We ran r2SCAN-D4//ωB97X-D3(BJ) on the gas-phase dissociative electron attachment e⁻ + V(iPr)Cl3 → V(iPr)Cl2 + Cl⁻ (remark: not checked against measurements) and found that its 0 K thermochemical threshold energy is 0.17 eV. When the gas-phase dissociative ionization e⁻ + tmeda → (CH3)2NCH2CH2N(CH2)CH3 + H⁺ + 2 e⁻ (parent molecule: tetramethylethylenediamine) is calculated with PBE0-D3(BJ)//ωB97X-D3(BJ), the 0 K thermochemical threshold energy is 17.34 eV. When the gas-phase dissociative ionization e⁻ + GaMe(OtBu) → Ga(OtBu) + CH3⁺ + 2 e⁻ is calculated with B2GP-PLYP-D3(BJ)//ωB97X-D3(BJ) (remark: not checked against measurements), the 0 K thermochemical threshold energy is 10.64 eV. When the gas-phase ion-pair formation e⁻ + TiCp(NH2) → TiCp⁺ + NH2⁻ + e⁻ is calculated with CCSD(T)//ωB97X-D3(BJ) (remark: not checked against measurements), the 0 K thermochemical threshold energy is 9.20 eV. We ran PBE0-D3(BJ)//ωB97X-D3(BJ) on the reaction LuI2(g) + e⁻ → LuI(g) + I⁻(g) (remark: not checked against measurements) and found that its 0 K thermochemical threshold energy is 0.25 eV. We ran B2GP-PLYP-D3(BJ)//ωB97X-D3(BJ) on the formation of the WHCl3⁺/Cl⁻ ion pair in electron collisions with free WHCl4 molecules (remark: not checked against measurements) and found that its 0 K thermochemical threshold energy is 7.59 eV. When the gas-phase ion-pair process e⁻ + PCl2(NCO) → PCl2⁺ + NCO⁻ + e⁻ is calculated with B2GP-PLYP-D3(BJ)//ωB97X-D3(BJ) (remark: not checked against measurements), the 0 K thermochemical threshold energy is 8.64 eV. We ran r2SCAN-D4//ωB97X-D3(BJ) on the gas-phase ion-pair formation e⁻ + GaMe2Et → GaMeEt⁺ + CH3⁻ + e⁻ (remark: not checked against measurements) and found that its 0 K thermochemical threshold energy is 9.02 eV. When the electron-attachment-induced fragmentation of vapor-phase SiFClBr into SiClBr⁻ and neutral F is calculated with CCSD(T)//ωB97X-D3(BJ) (remark: not checked against measurements), the 0 K thermochemical threshold energy is 3.32 eV. We ran B2GP-PLYP-D3(BJ)//ωB97X-D3(BJ) on the gas-phase ion-pair formation e⁻ + Sb(SiMe3)2 → Sb(SiMe3)⁻ + SiMe3⁺ + e⁻ (remark: not checked against measurements) and found that its 0 K thermochemical threshold energy is 7.28 eV. When the gas-phase DEA channel Ru(CO)3(NH3) + e⁻ → Ru(CO)3⁻ + NH3 is calculated with r2SCAN-D4//ωB97X-D3(BJ) (remark: not checked against measurements), the 0 K thermochemical threshold energy is -0.51 eV. When the gas-phase dissociative ionization e⁻ + 1,4-C6H4(NH2)2 → C6H7N2⁺ (SMILES [NH]c1ccc(N)cc1) + H + 2 e⁻ (parent molecule: 1,4-diaminobenzene) is calculated with B2GP-PLYP-D3(BJ)//ωB97X-D3(BJ) (remark: this method's mean absolute error is over its lab check's limit), the 0 K thermochemical threshold energy is 10.21 eV. We ran r2SCAN-D4//ωB97X-D3(BJ) on the gas-phase ion-pair formation e⁻ + GeF2Br → GeF2⁺ + Br⁻ + e⁻ (remark: not checked against measurements) and found that its 0 K thermochemical threshold energy is 9.40 eV. We ran B2GP-PLYP-D3(BJ)//ωB97X-D3(BJ) on the gas-phase dissociative electron attachment e⁻ + Si(nPr)(OMe)2 → Si(nPr)(OMe)⁻ + OCH3 (remark: not checked against measurements) and found that its 0 K thermochemical threshold energy is 3.29 eV. We ran B2GP-PLYP-D3(BJ)//ωB97X-D3(BJ) on the reaction MoO(NH2)(g) + e⁻ → Mo(NH2)(g) + O⁻(g) (remark: not checked against measurements; a structure keeps a stray imaginary mode) and found that its 0 K thermochemical threshold energy is 5.38 eV. We ran r2SCAN-D4//ωB97X-D3(BJ) on the gas-phase dissociative electron attachment e⁻ + GaH3(SMe2) → GaH3⁻ + Me2S (remark: not checked against measurements) and found that its 0 K thermochemical threshold energy is 0.38 eV. We ran B2GP-PLYP-D3(BJ)//ωB97X-D3(BJ) on the gas-phase dissociative ionization e⁻ + Hf(NMe2)2(OiPr) → Hf(NMe2)2 + OiPr⁺ (rearranged) + 2 e⁻ (remark: not checked against measurements) and found that its 0 K thermochemical threshold energy is 10.71 eV. When the electron-attachment-induced fragmentation of vapor-phase WOCl4(C2H4) into WCl4(C2H4)⁻ and neutral O is calculated with ωB97M-V//ωB97X-D3(BJ) (remark: not checked against measurements), the 0 K thermochemical threshold energy is 2.32 eV. When the gas-phase ion-pair formation e⁻ + i-C3F7 → C3F6⁺ + F⁻ + e⁻ (parent molecule: heptafluoroisopropyl radical) is calculated with ωB97M-V//ωB97X-D3(BJ) (remark: not checked against measurements), the 0 K thermochemical threshold energy is 9.80 eV. We ran r2SCAN-D4//ωB97X-D3(BJ) on the gas-phase dissociative ionization e⁻ + AlCl2(OEt) → AlCl(OEt) + Cl⁺ + 2 e⁻ (remark: not checked against measurements) and found that its 0 K thermochemical threshold energy is 17.98 eV. When the gas-phase ion-pair process e⁻ + InCl2(OH) → InCl2⁺ + OH⁻ + e⁻ is calculated with ωB97M-V//ωB97X-D3(BJ) (remark: not checked against measurements), the 0 K thermochemical threshold energy is 9.87 eV. When the gas-phase ion-pair formation e⁻ + C2H5 → CH3CH⁺ (rearranged) + H⁻ + e⁻ (parent molecule: ethyl radical) is calculated with CCSD(T)//ωB97X-D3(BJ) (remark: not checked against measurements), the 0 K thermochemical threshold energy is 11.24 eV. When the gas-phase ion-pair formation e⁻ + GeH2(NH2)2 → GeH(NH2)2⁺ + H⁻ + e⁻ is calculated with B2GP-PLYP-D3(BJ)//ωB97X-D3(BJ) (remark: not checked against measurements), the 0 K thermochemical threshold energy is 9.09 eV. We ran B2GP-PLYP-D3(BJ)//ωB97X-D3(BJ) on the gas-phase dissociative electron attachment e⁻ + SiMe3(OtBu) → SiMe2(OtBu) + CH3⁻ (remark: not checked against measurements) and found that its 0 K thermochemical threshold energy is 3.91 eV. When the gas-phase dissociative ionization e⁻ + BH2Ph → BH2 + Ph⁺ + 2 e⁻ is calculated with PBE0-D3(BJ)//ωB97X-D3(BJ) (remark: not checked against measurements), the 0 K thermochemical threshold energy is 13.27 eV. When the gas-phase reaction e + HSCH2CH2SH → HSCH2CH2S⁺ + H + 2e with rearrangement of the fragment ion (parent molecule: 1,2-ethanedithiol) is calculated with PBE0-D3(BJ)//ωB97X-D3(BJ) (remark: not checked against measurements), the 0 K thermochemical threshold energy is 10.22 eV. We ran PBE0-D3(BJ)//ωB97X-D3(BJ) on the electron-attachment-induced fragmentation of vapor-phase AlHFCl into AlFCl⁻ and neutral H (remark: not checked against measurements) and found that its 0 K thermochemical threshold energy is 1.31 eV. When the gas-phase dissociative electron attachment e⁻ + SiPh(OMe) → Si(OMe)⁻ + Ph is calculated with r2SCAN-D4//ωB97X-D3(BJ) (remark: not checked against measurements), the 0 K thermochemical threshold energy is 2.79 eV. When the gas-phase ion-pair formation e⁻ + Ir(allyl)(CO)3 → Ir(allyl)(CO)2⁻ + CO⁺ + e⁻ is calculated with r2SCAN-D4//ωB97X-D3(BJ) (remark: not checked against measurements), the 0 K thermochemical threshold energy is 14.06 eV. When dissociative electron ionization of gaseous GeH2Cl to a weakly bound GeH2⁺ complex plus Cl and 2e⁻ is calculated with B2GP-PLYP-D3(BJ)//ωB97X-D3(BJ) (remark: not checked against measurements), the 0 K thermochemical threshold energy is 11.77 eV. We ran CCSD(T)//ωB97X-D3(BJ) on the gas-phase dissociative electron attachment e⁻ + AlHMeCl → AlHCl + CH3⁻ (remark: not checked against measurements) and found that its 0 K thermochemical threshold energy is 3.48 eV. We ran PBE0-D3(BJ)//ωB97X-D3(BJ) on the gas-phase dissociative electron attachment e⁻ + i-C4H10 → tBu + H⁻ (parent molecule: isobutane) (remark: not checked against measurements) and found that its 0 K thermochemical threshold energy is 3.27 eV.